amorphous SiO2 surface carrying 4.1 × 10¹⁴ OH/cm², band of the C-C stretch of CH2 bonded to C and N (mixed with the Si-O stretch of OH bonded to Si; one mode per cell) at the reacting site after the step O-H* + SiMe3(NC4H8) → O-SiMe2(NC4H8)* + CH4, cell area 1.5 nm²
functional: rev-vdW-DF2
remark: one small patch, and a learned potential made the glass; the product may have lower forms
mean length of the stretching bonds: 1.528 Å

β-Si3N4(10-10) with 4.5 NH2 and 4.5 NH per nm², band of the N-H stretch of hydrogen-bonded NH bonded to Hf and Si (one mode per cell) at the reacting site after the step N-H* + HfCl4 → N-HfCl3* + HCl, 1.3 nm² cell
functional: rev-vdW-DF2
remark: the product may have lower forms
mean length of the stretching bonds: 1.031 Å

OH-terminated monoclinic HfO2(001) (7.6 bridging OH nm⁻²), band of the O-H stretch of hydrogen-bonded OH bonded to two Hf (the lower in wavenumber of 2 such; one mode per cell) at the reacting site after the step O-H* + (O)2HfCl2* → (O)3HfCl* + HCl (earlier: HfCl4 binds at O-H and loses Cl as HCl, then the grafted group loses Cl as HCl to another O-H; one surface proton had also moved), cell area 1.1 nm²
functional: r2SCAN+rVV10
remark: the product may have lower forms
mean length of the stretching bonds: 1.006 Å
Cartesian force constant between the bond's two atoms (along the bond): 29.7 eV/Å²
hydrogen-bond length from H to O: 1.60 Å

Si(100)-(2×1) with the dangling bond of each dimer atom saturated by H, band of the C-C stretch of CH3 bonded to C (mixed with the rock of CH3 bonded to C; the higher in wavenumber of 2 such; one mode per cell) at the reacting site after the step Si-H* + Hf(NEtMe)4 → Si-NEtMe* + HfH(NEtMe)3, cell area 1.2 nm²
functional: rev-vdW-DF2
remark: the product may have lower forms
mean length of the stretching bonds: 1.526 Å

amorphous InGaZnO4 with 6.9 OH per nm², band of the Al-O stretch of O bonded to Al, Ga and In (mixed with the In-O stretch of O bonded to Al, Ga and In; one mode per cell) at the reacting site after the step O-AlMe(OiPr)* + H2O → O-Al(OH)(OiPr)* + CH4 (earlier: AlMe2(OiPr) monomer binds at O-H and loses Me as CH4), 1.2 nm² cell
functional: GGA-PBEsol
remark: one small patch, and a learned potential made the glass; the product may have lower forms
mean length of the stretching bonds: 1.788 Å

uncovered (110) face of molybdenum, band of the Mo-C stretch of C bonded to three Mo and O (one mode per cell) at the reacting site after the step Ru(dmbd)(CO)3 → Ru(dmbd)(CO)2* + CO* (dmbd = 2,3-dimethylbutadiene), cell area 1.1 nm²
functional: GGA-PBEsol
remark: the product may have lower forms
mean length of the stretching bonds: 2.145 Å

hydroxylated α-Al2O3(0001) slab bearing 15.3 bridging OH per square nanometer of surface, band of the O-H stretch of hydrogen-bonded OH bonded to two Al and Ru (one mode per cell) at the reacting site after the step Ru(dmbd)(CO)3 → Ru(dmbd)(CO)2* + CO (dmbd = 2,3-dimethylbutadiene), cell area 1.4 nm²
functional: r2SCAN+rVV10
remark: the product may have lower forms
mean length of the stretching bonds: 0.982 Å
Cartesian force constant between the bond's two atoms (along the bond): 40.6 eV/Å²
hydrogen-bond length from H to O: 2.04 Å

adsorbate-free GaN(10-10), band of the antisymmetric Ga-N stretch of N bonded to three Ga and Hf (mixed with the skeletal bend at Ga bonded to four N; the 3rd highest in wavenumber of 3 such; 3 modes per cell) at the reacting site after the step Hf(NMe2)4 → Hf(NMe2)3* + NMe2*, cell area 1.0 nm²
functional: GGA-PBEsol
remark: the product may have lower forms
mean length of the stretching bonds: 2.034 Å

uncovered (111) face of copper, band of the antisymmetric N-C stretch of CH3 bonded to N (mixed with the rock of CH3 bonded to N; the lower in wavenumber of 2 such; one mode per cell) at the reacting site after the step SiMe3(NMe2) → SiMe3* + NMe2*, cell area 0.9 nm²
functional: GGA-PBEsol
remark: the product may have lower forms
mean length of the stretching bonds: 1.459 Å

clean Si0.25Ge0.75(001)-2×1, band of the antisymmetric As-H stretch of AsH2 bonded to Si (one mode per cell) at the reacting site after the step AsH3(g) → AsH2* + H* (at the two atoms of one dimer (bare Si and bare Si)), cell area 2.5 nm²
functional: r2SCAN+rVV10
remark: the product may have lower forms
mean length of the stretching bonds: 1.525 Å
Cartesian force constant between the bond's two atoms (along the bond): 16.4 eV/Å²

Ru(0001), with a quarter layer of O in hcp hollows (2×2), band of the symmetric C-H stretch of CH3 bonded to C (one mode per cell) at the reacting site after the step Pt(MeCp)Me3 → Pt(MeCp)Me2* + Me*, 1.0 nm² cell
functional: GGA-PBEsol
remark: the product may have lower forms
mean length of the stretching bonds: 1.104 Å